[r2SCAN+U] monoclinic Cu11Mn13O32 (C2/m): shear modulus = 55 GPa, Young's modulus = 148 GPa
[r2SCAN+U] NdScO3 (Pnma) (remark: 4f moments left out): net magnetic moment = 0.00 μB/atom